Simulation summary

compound  space group  case  method  remark  surface energy γ [J/m^2]
PdCu4Zn5  #123  (110) face, 4.2 Å thick  r²SCAN+D3(BJ)  doubtful: it includes the strain energy of another functional's geometry  1.7